formula & functional & remark & thermochemical threshold energy at 0 K [eV] \\
\hline
electron-impact cracking of InF$_2$(OH) gas to InF$_2$⁺ + OH + 2e⁻ & PBE0-D3(BJ)//ωB97X-D3(BJ) & not checked against measurements & 12.28 \\